DFT results

crystal & symmetry & case & theory & remark & result \\
\hline
gaseous Mo(C2H4)(CO)2⁺ & - & doublet, cation of: dicarbonyl(ethylene)molybdenum & PBE0-D3(BJ)//ωB97X-D3(BJ) & a ground state's spin is unsure & electronic energy of the S = 3/2 state relative to the S = 1/2 state 0.13 eV \\
the first transition state in the aqueous oxidation of the Ge-Si bond of Ge(SiH3)(OH)2-SiH3 (a cluster model of SiGe) by H2O2 & - & 6 further explicit waters, etchant at 1 mol/L, multistep oxidation; at this point: Si-O forms and 3 H transfers & ωB97M-V/SMD//B3LYP-D4 & - & Ge–Si(leaving group) Wiberg bond index 0.87; IAO partial charge of the central Ge 0.79 e; IAO atomic charge on the departing Si atom 0.55 e \\
gas-phase dissociative electron attachment e⁻ + SnMe3 → SnMe2⁻ + CH3 & - & - & CCSD(T)//ωB97X-D3(BJ) & not checked against measurements & thermochemical onset at 0 K 0.87 eV \\
wurtzite Al0.75Sc0.25N with 12.5% Y on the cation sublattice & - & stress-free, Al30Sc12Y6N48 SQS supercell, one configuration & DFT-PBEsol & the same calculation in r2SCAN+rVV10 missed its lab check & kt² 23.4 % \\
Hf(NH)Cl4 adsorbed on the Hf/N termination of HfN(100) & - & - & optB88-vdW//rev-vdW-DF2 & the same calculation in rev-vdW-DF2 missed its lab check; the program warned about an electronic state & formation energy referenced to solid Hf and gas-phase HCl, NH3 and H2 -11.70 eV \\
rearranged clean β-Ga2O3(010) + 5.1 adsorbed HCl per nm² & - & 1.37 nm² slab cell & r2SCAN+rVV10 & a rebuilt layer, which a real surface needn't reach & mean Bader charge of added Cl bonded to 1 Ga -0.62 e; average Cl–Ga bond length of added Cl bonded to 1 Ga 2.197 Å \\
gas-phase fragmentation of the GeH(OH)3⁻ anion to Ge(OH)3⁻ and atomic hydrogen & - & - & ωB97M-V//ωB97X-D3(BJ) & not checked against measurements; the ion is at best metastable & dissociation energy at 0 K 0.64 eV \\
hydrogenated amorphous carbon (a-C:H) with 36% H (modelled as C96H54) & - & one Ne atom, at one cell's lowest site, centred 2.69 Å from the nearest atom of the undisturbed glass, closest contact Ne to H 2.70 Å, at rest & r2SCAN+rVV10 & the glass is a bond-switching model & highest harmonic eigenfrequency of the guest with the glass immobilised 50 cm⁻¹; harmonic vibrational frequency of the guest's 2nd highest mode with the glass atoms frozen 30 cm⁻¹ \\
Si (silicon) & - & Au-Al pair (Au_Si–Al_Si), total spin moment of 1 μB in the +1 charge state and 2 μB in the 0 charge state & DD-r2SCAN & the spin is unsure & charge-state transition level (0/+1) referenced to the VBM 0.14 eV; donor ionization energy (0/+1) 1.01 eV \\
w-Al0.67Sc0.33N(0001) capacitor (Al(111) electrodes, shorted, V = 0) & - & 8 cation planes thick, ordered alloy with zigzag chains of the rarer cation, fcc Al strained to fit the film, abrupt single-domain model, with 1 N added for each outermost cation at its top interface & LDA on r2SCAN+rVV10 geometries & not checked against measurements; an electrode reconstructed; a band edge is near the Fermi level in r2SCAN+rVV10, so carriers may spill into the film; such voltages were far off in lab checks, mostly with the wrong sign & built-in voltage V_bi (top minus bottom electron barrier, D = 0) -0.09 V \\
clean Si0.5Ge0.5(001)-2×1, strained to the lattice of Si (−2.0%) & - & reaction SiH4(g) → SiH3* + H* (dissociative adsorption) at the two atoms of one dimer (bare Si and bare Si), 2.36 nm² cell & r2SCAN+rVV10 & one random arrangement of the alloy & length of the newly formed Si-Si bond in the product 2.33 Å; H-Si bond length of the newly formed bond in the product 1.49 Å \\
clean (100) surface of TiN & - & reaction MoOCl4 → MoOCl3* + Cl* at a full inhibitor layer of aniline (bound by aniline → C6H6N* + ½ H2; 4.5 per nm²), supercell area 1.78 nm², p_gas = 10 Pa & transition-state theory on r2SCAN+rVV10 & not checked against measurements; an unconfirmed saddle; its electronic state is in doubt; other bonds change too; the adsorbed precursor is ionized, so this holds only at about one per cell; the product can fall back, so it assumes a further step that takes 1 s; the top may be a constrained point on the way into the layer; with estimated vibrations & log₁₀ of the net reaction rate per surface site (s⁻¹) at 250 °C, side reactions ignored -5.2; log₁₀ of the net reaction rate per surface site (s⁻¹) at 400 °C, side reactions ignored -7.0; log₁₀ of the net reaction rate per surface site (s⁻¹) at 550 °C, side reactions ignored -8.3 \\
gaseous PGMEA & - & name: 1-methoxy-2-propyl acetate & B2GP-PLYP-D3(BJ)//ωB97X-D3(BJ) & not checked against measurements & adiabatic ionization energy (AIE) including structural rearrangement of the cation 8.33 eV \\
gas-phase reaction GaMe2I → GaMeI + Me & - & - & PBE0-D3(BJ) & - & length of the Ga-C bond to the dissociating ligand before dissociation 1.946 Å; cumulative Wiberg-Mayer bond order of the leaving ligand to the remaining fragment 0.89; relaxed bond force constant k_relaxed for the bond that dissociates 239 N/m; Bader charge of the leaving ligand in the reactant -0.37 e; electronic dissociation energy with fragments kept at their geometries in the reactant 345 kJ/mol \\
aqueous oxidation of the Si-Si bond of Si(GeH3)(SiH3)(OH)-SiH3 (a cluster model of SiGe) by peracetic acid & - & 3 additional explicit water molecules, 1 M etchant, stepwise oxidation, alternative to the lowest pathway found & PBE0-D3(BJ)/SMD//B3LYP-D4 & this method missed its lab check & Gibbs free energy barrier at 25 °C (largest rise from the reactants or any preceding minimum) 79.9 kJ/mol \\
CH3F adsorbed on Si-terminated t-MoSi2(112) & - & - & r2SCAN+rVV10//rev-vdW-DF2 & the same calculation in rev-vdW-DF2 missed its lab check & energy of adsorption (negative = exothermic) -0.25 eV; formation energy referenced to gas-phase CH4, HF and H2 0.95 eV \\
Si–H bond cleavage in SiH2F-H by OH⁻ in aqueous solution & - & extra explicit waters: 3, etchant: 1 M, mechanism: associative & ωB97M-V/C-PCM//B3LYP-D4 & this method missed its lab check & Gibbs free energy barrier at 25 °C (largest rise from the reactants or any preceding minimum) 57.8 kJ/mol; log10 of the pseudo-first-order Eyring rate constant per bond in s⁻¹ at 25 °C and 1 mol/L etchant 2.7 \\
amorphous InGaZnO4 & - & Zn atom (bonded to 3 O and 1 H; to 4 O without the defect; 1.72 Å from the defect) at an O vacancy holding one H (charge +1; as H on metal; the missing O was bonded to 2 Ga and 2 Zn; nearest metals Zn at 1.7 Å, Ga at 1.7 Å, Ga at 2.3 Å, Zn at 2.6 Å and Zn at 3.6 Å) & DFT (r2SCAN) & not checked against measurements; a learned potential made the glass; without the cell's charged background, about 0.2 eV higher per unit of positive charge; with the core hole its sign may differ & initial-state zinc 1s core-electron binding energy minus its mean value in the film without defects 0.40 eV; initial-state Zn 1s core-level binding energy shift relative to the same atom in the defect-free structure 0.36 eV \\
amorphous Si3N4 film surface with NH2 and NH site densities of 4.3 and 4.3 nm⁻², respectively & - & reaction [C2H3O2]* + MoF6 → F* + [C2H3O2]MoF5 at a full inhibitor layer of acetic acid (bound by AcOH + NH2* → C2H3O2* + NH3; 4.3 per nm²), less one molecule per cell,, supercell area 1.16 nm², p_gas = 10 Pa & transition-state theory on r2SCAN+rVV10 & not checked against measurements; a higher saddle may lie on the way; an unconfirmed saddle; its edge-sharing tetrahedra may be unusually reactive; one patch of a glass that a learned potential made; the slab has a lower form; with estimated vibrations & log10 of the attempt frequency for reaction from the adsorbed state in s⁻¹ at 400 °C 13.2; log10(k/s⁻¹) from the adsorbed state at 400 °C 2.1 \\
CHCCH(ads) → CHC(ads) + CH(ads) on RuAl(100) with Al termination & - & - & harmonic transition-state theory on rev-vdW-DF2 & this method missed its lab check on barriers & log10 k_f(200 °C) in s⁻¹ -1.8; log10 k_f(300 °C) in s⁻¹ 0.7; log10 k_f(400 °C) in s⁻¹ 2.4; lg(k_rev/s⁻¹) at 300 °C, site-normalised, unit coverages 8.9 \\
CeO2 (cerium(IV) oxide) & Fm-3m, No. 225 & fluorite structure, (001)[110] shear, other stress components relaxed & DFT (r2SCAN) & not checked against measurements; approximate; only a few wavevectors were tested & σ_true at first loss of stability (by phonon softening) 9.50 GPa; γ_eng at first instability 21.0 % \\
BaZnSi & P6_3/mmc, No. 194 & r2SCAN-optimized geometry & HSE06 + Boltzmann transport with a constant relaxation time & the same calculation in r2SCAN missed its lab check on Hall coefficients for a constant mean free path; the mean Hall coefficient's sign depends on the scattering that is assumed; so anisotropic that a polycrystal's value can lie far from the mean & ordinary Hall coefficient for B ∥ a and ω_cτ ≪ 1 at 295 K (R_H < 0 for electrons) -13.6 ×10⁻¹⁰ m³/C; normal Hall coefficient at 295 K in a weak magnetic field parallel to c (negative for n-type conduction) 64.5 ×10⁻¹⁰ m³/C; directional mean of the ordinary Hall coefficient for ω_cτ ≪ 1 at 295 K (R_H < 0 for electrons) 12.4 ×10⁻¹⁰ m³/C \\
reaction Pt(Cp)* → Pt* + (Cp)* on Si-terminated PtSi(011) (axes b < a < c) & - & - & optB88-vdW//rev-vdW-DF2 & the same calculation in rev-vdW-DF2 missed its lab check; the saddle has no imaginary mode on a rigid slab & reaction barrier measured from the adsorbed reactant 0.57 eV \\
polar orthorhombic Hf0.5Zr0.5O2 with Ge substituting for 6.25% of the cations & - & zero stress, single Hf15Zr15Ge2O64 SQS, single domain, axis 1 ∥ long axis, axis 3 ∥ P (fluorite reference) & DFT (r2SCAN) & not checked against measurements & effective piezoelectric coefficient d33,f of a clamped film along c -4.55 pm/V \\
aqueous conversion of [Co(CHN4)(H2O)5]⁺ (octahedral, quartet, ligand bound by 1 ring N) to [Co(CHN4)(H2O)4]⁺ (trigonal bipyramidal, quartet, ligand bound by 1 ring N) & - & balanced by liquid water; ligand, in any protonation state: tetrazolate & r2SCAN-D4/SMD//B3LYP-D4 with no outer waters & not checked against measurements & standard-state Gibbs free energy change (25 °C) 19.8 kJ/mol \\
amorphous Al2O3 on amorphous InGa3Zn2O8 & - & model's 2 O atoms bonded to two Al, one Ga and one Zn in the amorphous Al2O3 in a stack & PBEsol on HSE06 geometries & atoms' shifts narrowly missed their lab check; one small model of the interface; includes this model's interface dipole & average initial-state O 1s core-level shift relative to the mean binding energy inside the amorphous InGa3Zn2O8 -0.06 eV; minimum initial-state O 1s core-level shift relative to the mean line inside the amorphous InGa3Zn2O8 -0.20 eV; highest initial-state O 1s binding energy shift with respect to the average inside the a-InGa3Zn2O8 0.08 eV \\
gas-phase bond cleavage of the HI cation yielding I + H⁺ & - & - & ωB97M-V//ωB97X-D3(BJ) & not checked against measurements & dissociation energy at 0 K 6.17 eV \\
adsorbed CH3C(CH)N on Cu(111) & - & - & r2SCAN+rVV10//rev-vdW-DF2 & the same calculation in rev-vdW-DF2 missed its lab check & formation energy referenced to gas-phase CH4, NH3 and H2 4.58 eV \\
θ-aluminium oxide & C2/m, No. 12 & vacancy-vacancy pair (V_O–V_Al), charge +2, spin 3/2, on the Al site with 4 O at a mean 1.77 Å and the O site with 3 Al at a mean 1.83 Å, about Cs symmetry, nucleus: Al with 4 O at 1.75 to 1.80 Å, 3.39 Å from the atom with the most spin, mean of 2 alike & hybrid DFT (HSE06) & the ground state is unsure; the isotropic part lacks core polarization & smallest-magnitude principal value of the ²⁷Al hyperfine tensor -4.52 MHz; intermediate-magnitude principal value of the ²⁷Al hyperfine tensor -5.13 MHz; largest-magnitude principal value of the ²⁷Al hyperfine tensor -5.54 MHz \\
polar orthorhombic HfO2 containing Sn on 3.12% of cation sites and uncompensated V_O on 3.12% of O sites & - & zero stress, single Hf31SnO62 SQS, single domain, axis 1 ∥ long axis, axis 3 ∥ P (fluorite reference) & r2SCAN+rVV10 & - & electronic (clamped-ion) part of the piezoelectric coefficient e33 0.62 C m⁻²; ion-relaxation contribution to e33 -1.91 C m⁻²; clamped-ion elastic stiffness constant c33 444 GPa \\
rutile VO2 & P42/mnm & - & RPBE//rev-vdW-DF2 & not checked against measurements; has imaginary modes; open d shells are described poorly without a U & harmonic formation enthalpy at 298 K relative to solid V and gaseous O2 at 1 bar -2.151 eV atom⁻¹ \\
amorphous In-Zn oxide (In:Zn = 1:3) & - & O atom (bonded to 1 In and 3 Zn; 3.58 Å from the defect) at interstitial H (charge -1; as H on metal; nearest metals Zn at 1.7 Å, Zn at 1.7 Å, Zn at 2.6 Å, In at 3.0 Å and Zn at 3.1 Å) & DFT (r2SCAN) & not checked against measurements; a learned potential made the glass; usually not the lowest form at this charge; includes a lasting rearrangement of the glass; without the cell's charged background, about 0.2 eV higher per unit of positive charge; with the core hole its sign may differ & initial-state oxygen 1s core-electron binding energy minus its mean value in the film without defects 0.46 eV; initial-state O 1s core-level binding energy shift relative to the same atom in the defect-free structure 0.16 eV \\